First-principles data

- methylated amorphous SiO2 (a model of SiOCH), with 2.8 Si-CH3 and 1.4 OH per nm², reaction O-H* + MoO2Br2 → O-MoO2Br* + HBr, 1.45 nm² cell: ωB97M-V//r²SCAN+rVV10 (remark: not checked against measurements; one patch of a glass that a learned potential made; the slab may have a lower form) adsorbed-product state energy with respect to the isolated reactants -0.40 eV, overall reaction energy, separated reactants to separated products -0.09 eV, reaction energy for desorption of the gaseous product 0.31 eV